Computed values

Compound, Case, Method, Remark, QCC C_Q for In-115 [MHz]
low-density amorphous structure of InGaZnO4 at 5.24 grams per cubic centimetre, "In atom (bonded to 5 O; 2.72 Å from the defect) at an O vacancy holding two H (charge +2; as one H on metal and a hydroxyl; the missing O was bonded to 2 In and 2 Zn; nearest metals Zn at 1.9 Å, Zn at 2.0 Å, In at 2.3 Å, In at 2.7 Å and Ga at 3.5 Å)", LAK on r2SCAN geometries, "such values missed their lab check, which had only other elements; a learned potential made the glass", 249